MnAu2Ag(100) slab (I-4m2), 4.0 Å thick; PBEsol+DMFT; largest local d moment surviving at long times in the paramagnet 4.041 Bohr magnetons; largest instantaneous d-shell magnetic moment 4.093 Bohr magnetons
FePt2Ni (P4/mmm); PBEsol+DMFT; largest local d moment surviving at long times in the paramagnet 2.818 Bohr magnetons; largest instantaneous d-shell magnetic moment 2.982 Bohr magnetons